## Si2H6 adsorbate on the clean (0001) surface of ruthenium, coverage 0.99 per nm², reacted: split into Si2H2 (on Ru) and 4 × H (on Ru), 4 Si-H bonds opened
RPBE results
remark: the same calculation in r2SCAN+rVV10 missed its lab check
adsorption energy with surface reaction, referenced to the gas-phase molecule (exothermic negative): -4.35 eV

## atomic O adsorbed on α-quartz SiO2(0001) with 9.7 geminal silanols per nm², coverage 0.70 per nm², reacted: O2H (with OH from the surface, on Si)
RPBE-D3//r²SCAN+rVV10 results
remark: the same calculation in r2SCAN+rVV10 missed its lab check; other products may be lower
adsorption energy with surface reaction, referenced to the gas-phase molecule (exothermic negative): -1.51 eV

## HfCl4 on O-precovered W(110) (half monolayer, threefold hollows, 2×1 periodicity), coverage 0.88 per nm², reacted: split into HfCl3 (on O and W) and Cl (on W), 1 Hf-Cl bond opened
r²SCAN+rVV10 results
remark: not checked against measurements; other products may be lower
adsorption energy with surface reaction, referenced to the gas-phase molecule (exothermic negative): -2.46 eV

## SiMe2Cl2 adsorbed on amorphous Al2O3 with 7.2 OH per nm², coverage 0.90 per nm², reacted: split into SiC2H6Cl (on O) and Cl (unbound), 1 Si-Cl bond opened
HSE06-D3//r²SCAN+rVV10 results
remark: not checked against measurements; one small patch, and a learned potential made the glass; the surface is metastable, as it has a lower form; other products may be lower
adsorption energy with surface reaction, referenced to the gas-phase molecule (exothermic negative): -1.52 eV

## SO2 adsorbed on silicon (100)-(2×1) terminated with one Cl per dimer atom, coverage 0.85 per nm², reacted: 1 of its O on 1 Si, its S on 1 Si, inserted into a surface bond, and in the surface 1 Si-Si bond opened
RPBE-D3//r²SCAN+rVV10 results
remark: not checked against measurements; other products may be lower
adsorption energy with surface reaction, referenced to the gas-phase molecule (exothermic negative): 0.32 eV

## SOCl2 on NH-covered TiN(111) (θ = 1 ML NH, next-layer N sites), coverage 1.08 per nm², reacted: split into SOCl (on Ti) and Cl (on Ti), 1 S-Cl bond opened
r²SCAN+rVV10 results
remark: not checked against measurements; an idealized termination; other products may be lower
adsorption energy with surface reaction, referenced to the gas-phase molecule (exothermic negative): -1.93 eV

## SiCl4 on amorphous HfO2 (6.7 F per nm²), coverage 0.84 per nm², reacted: split into SiCl3 (on O) and Cl (on Hf), 1 Si-Cl bond opened
RPBE-D3//r²SCAN+rVV10 results
remark: not checked against measurements; one small patch, and a learned potential made the glass; the surface is metastable, as it has a lower form; other products may be lower
adsorption energy with surface reaction, referenced to the gas-phase molecule (exothermic negative): -0.82 eV

## SiH4 adsorbate on a clean TiO2(001) substrate (anatase phase), coverage 0.78 per nm², reacted: split into SiH3 (on O) and H (on Ti), 1 Si-H bond opened
r²SCAN+rVV10 results
remark: not checked against measurements; the real surface's reconstruction is left out; other products may be lower
adsorption energy with surface reaction, referenced to the gas-phase molecule (exothermic negative): -1.44 eV

## XeF2 adsorbed on the hydroxylated monoclinic ZrO2 (-111) surface (4.5 bridging OH/nm²), coverage 0.75 per nm², reacted: split into Xe (unbound) and 2 × F (on Zr), 2 Xe-F bonds opened
RPBE-D3//r²SCAN+rVV10 results
remark: not checked against measurements; other products may be lower
adsorption energy with surface reaction, referenced to the gas-phase molecule (exothermic negative): -2.71 eV

## AlMeCl2 adsorbed on Ir(111), with a quarter layer of O in fcc hollows (2×2), coverage 0.98 per nm², reacted: split into AlCl2 (on Ir and O) and CH3 (on O), 1 Al-C bond opened
vdW-DF2 results
remark: not checked against measurements; counts from the monomer, though the vapour can be largely dimers; other products may be lower
adsorption energy with surface reaction, referenced to the gas-phase molecule (exothermic negative): -2.05 eV

## AlMe2Cl adsorbed on bare RuO2(110), coverage 0.85 per nm², reacted: split into AlCH3Cl (on O and Ru) and CH3 (on O), 1 Al-C bond opened
rev-vdW-DF2 results
remark: the same calculation in r2SCAN+rVV10 missed its lab check; counts from the monomer, though the vapour can be largely dimers; other products may be lower
adsorption energy with surface reaction, referenced to the gas-phase molecule (exothermic negative): -3.95 eV

## NH2 adsorbed on germanium (100)-(2×1) terminated with one Cl per dimer atom, coverage 0.78 per nm², reacted: its N on 2 Ge, inserted into a surface bond, and in the surface 1 Ge-Ge bond opened
RPBE-D3//r²SCAN+rVV10 results
remark: not checked against measurements; electrons probably enter the slab's conduction band, so it's sensitive to the cell and method; other products may be lower
adsorption energy with surface reaction, referenced to the gas-phase molecule (exothermic negative): -1.87 eV